Calculated properties

| Compound | Space group | System | Functional | Remark | Result |
|---|---|---|---|---|---|
| 4H-silicon carbide | - | complex of H at an interstitial site and a Ti substitutional on Si, ground-state configuration in each charge state | r2SCAN meta-GGA | not checked against measurements | charge-state +1 relaxation volume, Fermi level pinned to the valence band edge 9.7 Å3; relaxation volume for q = +1, EF at the CBM 10.1 Å3; dΔE_f/dε for (001) in-plane biaxial strain (positive in tension), q = +1, εF = 0 at the VBM -340 meV/%; rate of change of the formation energy with uniaxial-stress tensile strain along [100], q = +1, Fermi energy at the valence band edge, lowest value over orientations -138 meV/%; maximum strain derivative of the defect formation energy over orientations, uniaxial tension along [100], charge state +1, Fermi level at the VBM -135 meV/% |
| alpha-quartz SiO2 | P3221 | Ge on Si's site next to interstitial H, in its lowest form at each charge | DD-r2SCAN | not checked against measurements | charge-state -1 relaxation volume, Fermi level pinned to the valence band edge 38.0 Å3; relaxation volume for q = -1, EF at the CBM 17.4 Å3; dΔE_f/dε for (001) in-plane biaxial strain (positive in tension), q = -1, εF = 0 at the VBM -184 meV/%; rate of change of the formation energy with uniaxial-stress tensile strain along [100], q = -1, Fermi energy at the valence band edge, lowest value over orientations -105 meV/%; maximum strain derivative of the defect formation energy over orientations, uniaxial tension along [100], charge state -1, Fermi level at the VBM -36 meV/% |
| indium phosphide | - | In self-interstitial, ground-state configuration in each charge state | HSE06 hybrid DFT | - | charge-state +2 relaxation volume, Fermi level pinned to the valence band edge 31.8 Å3; relaxation volume for q = +2, EF at the CBM 60.2 Å3; dΔE_f/dε for (001) in-plane biaxial strain (positive in tension), q = +2, εF = 0 at the VBM -128 meV/%; first derivative of the defect formation energy with respect to tensile strain, [110] uniaxial stress, q = +2, Fermi level pinned at the top of the valence band -63 meV/% |
| platinum silicide | Pnma | Cl at an interstitial site, displacing one Pt atom from its lattice site | DFT (PBEsol) | the crystal distorts easily, so it may depend on the cell; may depend on the cell's size | relaxation volume V_rel calculated with a supercell of 192 lattice sites 29.6 Å3; separation between the defect atom and its nearest Si neighbour 2.13 Å; Bader charge of the Cl defect atom -0.69 e |
| m-hafnium oxide | - | complex of a Sn substitutional on Hf and a Mg substitutional on Hf, ground-state configuration in each charge state | DD-r2SCAN | not checked against measurements | relaxation volume ΔV_rel of the 0 charge state -0.4 Å3; dE_f/dε for biaxial strain in the (001) plane, tension positive, q = 0 50 meV/%; dE_f/dε (uniaxial stress ∥ [100], tensile ε > 0, q = 0) -20 meV/% |
| diamond-cubic Ge | Fd-3m | Sn on Ge's site next to a vacancy of Ge, in its lowest form at each charge | DD-r2SCAN | - | charge-state -1 relaxation volume, Fermi level pinned to the valence band edge -14.9 Å3; relaxation volume for q = -1, EF at the CBM -22.7 Å3; min. slope of formation energy vs. (001) biaxial tensile strain across orientational variants of the defect, q = -1, EF = VBM 79 meV/%; biaxial strain coefficient of the defect formation energy ((001) plane, tensile positive), highest value over all orientations, charge state -1, Fermi energy at the valence-band edge 111 meV/%; rate of change of the formation energy with uniaxial-stress tensile strain along [110], q = -1, Fermi energy at the valence band edge, lowest value over orientations -34 meV/%; maximum strain derivative of the defect formation energy over orientations, uniaxial tension along [110], charge state -1, Fermi level at the VBM 112 meV/% |
| aluminum nitride | - | complex of the N self-interstitial and a Hf substitutional on Al, ground-state configuration in each charge state | HSE06 hybrid DFT | not checked against measurements | charge-state -2 relaxation volume, Fermi level pinned to the valence band edge 17.3 Å3; relaxation volume for q = -2, EF at the CBM 3.3 Å3; dΔE_f/dε for (001) in-plane biaxial strain (positive in tension), q = -2, εF = 0 at the VBM -666 meV/%; rate of change of the formation energy with uniaxial-stress tensile strain along [100], q = -2, Fermi energy at the valence band edge, lowest value over orientations -259 meV/%; maximum strain derivative of the defect formation energy over orientations, uniaxial tension along [100], charge state -2, Fermi level at the VBM -191 meV/% |
| nickel disilicide | Fm-3m | Ni diffusion via vacancies, self-diffusion | r2SCAN meta-GGA | - | relaxation volume in the lowest-energy state -5.9 Å3; transition-state relaxation volume 2.6 Å3 |
| HfZrO4 | Pc | Si on Hf's site next to W on Hf's site, an ordered alloy, in its lowest form at each charge | HSE06 hybrid DFT | not checked against measurements | charge-state +1 relaxation volume, Fermi level pinned to the valence band edge -2.7 Å3; relaxation volume for q = +1, EF at the CBM -1.0 Å3 |
| silicon | - | complex of H at an interstitial site and a substitutional Ag dopant, ground-state configuration in each charge state | HSE06 hybrid DFT | - | charge-state -1 relaxation volume, Fermi level pinned to the valence band edge 9.4 Å3; relaxation volume for q = -1, EF at the CBM 12.2 Å3; min. slope of formation energy vs. (001) biaxial tensile strain across orientational variants of the defect, q = -1, EF = VBM -79 meV/%; biaxial strain coefficient of the defect formation energy ((001) plane, tensile positive), highest value over all orientations, charge state -1, Fermi energy at the valence-band edge -64 meV/%; rate of change of the formation energy with uniaxial-stress tensile strain along [110], q = -1, Fermi energy at the valence band edge, lowest value over orientations -83 meV/%; maximum strain derivative of the defect formation energy over orientations, uniaxial tension along [110], charge state -1, Fermi level at the VBM 23 meV/% |
| hafnium silicate | I41/amd | vanadium substitutional on Hf, ground-state configuration in each charge state | r2SCAN meta-GGA | not checked against measurements | charge-state -1 relaxation volume, Fermi level pinned to the valence band edge -1.9 Å3; relaxation volume for q = -1, EF at the CBM -5.9 Å3 |
| theta-alumina | - | complex of a Si substitutional on Al and a N substitutional on O, ground-state configuration in each charge state | DD-r2SCAN | not checked against measurements | charge-state +1 relaxation volume, Fermi level pinned to the valence band edge 0.5 Å3; relaxation volume for q = +1, EF at the CBM 7.7 Å3 |
| beta-Ga2O3 | C2/m | Ge on Ga's site next to Mg on Ga's site, in its lowest form at each charge | HSEsol | not checked against measurements | charge-state +1 relaxation volume, Fermi level pinned to the valence band edge 3.5 Å3; relaxation volume for q = +1, EF at the CBM 10.6 Å3 |
| C | Fd-3m | Mg on C's site next to Sn on C's site, in its lowest form at each charge | HSE06 hybrid DFT | - | relaxation volume ΔV_rel of the 0 charge state 22.3 Å3; dE_f/dε for biaxial strain in the (001) plane, tension positive, q = 0 -1151 meV/%; dE_f/dε for uniaxial stress ∥ [110] (ε > 0 in tension, q = 0, min. over orientations) -735 meV/%; strain sensitivity of the defect formation energy under [110] uniaxial tensile stress, signed maximum over orientations (q = 0) -405 meV/% |
| gallium arsenide | - | Ir substitutional on Ga, ground-state configuration in each charge state | DD-r2SCAN | the spin is unsure | charge-state -1 relaxation volume, Fermi level pinned to the valence band edge -0.7 Å3; relaxation volume for q = -1, EF at the CBM -18.8 Å3; dΔE_f/dε for (001) in-plane biaxial strain (positive in tension), q = -1, εF = 0 at the VBM 4 meV/%; first derivative of the defect formation energy with respect to tensile strain, [110] uniaxial stress, q = -1, Fermi level pinned at the top of the valence band 2 meV/% |
| titanium monosilicide | Pnma | diffusion of interstitial Br, ground state Br on a Si site with the Si kicked out, highest saddle point for migration along [010], Br coordinated by 2 Si and 4 Ti, host Ti displaced from lattice sites | r2SCAN meta-GGA | rough, from a coarse k-mesh | Ω_rel 30.8 Å3 |